Q: What does PET-OMat-S (machine-learned potential) give for tetragonal TaMo2 [P4/mmm, #123]?
A: The modulus of rigidity (Hill average) is 84.16 GPa, the modulus of elasticity (Hill average) is 225.3 GPa, the elastic stiffness coefficient c11 is 390.0 GPa, the elastic stiffness coefficient c12 is 154.5 GPa, the elastic stiffness coefficient c13 is 155.5 GPa and the elastic stiffness coefficient c33 is 381.8 GPa.

Q: What does SevenNet-0 (machine-learned potential) give for orthorhombic Sr2Cd2In6O12Te [Fmm2, #42]?
A: The modulus of rigidity (Hill average) is 12.56 GPa, the modulus of elasticity (Hill average) is 34.97 GPa, the highest phonon frequency at q = 0 for the cell used in the calculation is 601.2 cm⁻¹, the Poisson's ratio (Hill) is 0.393, the isotropic aggregate VP is 3.954 km/s and the polycrystalline shear wave velocity is 1.663 km/s.

Task: estimate the PET-OMAD-S (machine-learned potential) result for cubic NbTiMo2 [F-43m, #216].
Answer: modulus of rigidity (Hill average) 45.39 GPa, modulus of elasticity (Hill average) 126.0 GPa, elastic stiffness coefficient c11 275.9 GPa, elastic stiffness coefficient c12 144.2 GPa, elastic stiffness coefficient c44 35.25 GPa and Poisson's ratio (Hill) 0.388

Q: What does PBEsol give for monoclinic Pb2Mn2S3Te [Pm, #6] (remark: not the ground state)?
A: The modulus of rigidity (Hill average) is 8.63 GPa, the modulus of elasticity (Hill average) is 24.21 GPa, the maximum site-projected spin moment is 4.140 μB, the Poisson's ratio (Hill) is 0.403, the isotropic aggregate VP is 3.057 km/s and the polycrystalline shear wave velocity is 1.231 km/s.